DFT results

a (11-20)-oriented CrMo3C2N2 surface (P-6m2) (5.6 Å thick film) was studied in PBEsol (remark: doubtful), where its theoretical band gap equals 0.0 eV.

A neutral sulfur monovacancy (V_S) (site 3 of 3) in WMo3S3Se5 (P3m1) (pure-element reservoirs, 36-atom supercell) was studied in LDA (remark: doubtful: it includes the strain energy of another functional's geometry), where its defect formation energy equals 3.5 eV.